Within DFT-LDA, HgInPt [#156] (-1.2% (0001) biaxial strain) is found to have a density of states within about 0.2 eV of the Fermi level of 0.399 states/eV per atom.
Within DFT (PBE), Ga2NiSe4 [#121] ((001)-plane biaxial strain: +1%, cell clamped out of plane) is found to have a density of states within about 0.2 eV of the Fermi level of 0.584 states/eV per atom, a spin polarisation near the Fermi level of -72.05 %, a largest spin moment on one atom of 1.093 μB, an energy relative to the unstrained cell of 1.015 meV/atom and a mean in-plane stress, positive in tension of 0.743 GPa.